## fluorite-type BaF2, biaxial ε∥ = +0.8%, (110) plane
PET-OMat-S (machine-learned potential) results
strain energy: 0.743 meV per atom
average in-plane normal stress (+ tensile, − compressive): 0.703 GPa